Computed values

| compound | symmetry | method | formation energy [eV/atom] |
|---|---|---|---|
| Cl4Cu2Zn | No. 82 | DFT (r2SCAN) | -0.9 |
| Cl6LiRb2W | No. 225 | r2SCAN+rVV10 | -1.8 |
| HgLiTe2Tl | No. 119 | DFT (r2SCAN) | -0.5 |
| Cu3ScS3 | P-31c | DFT (r2SCAN) | -0.9 |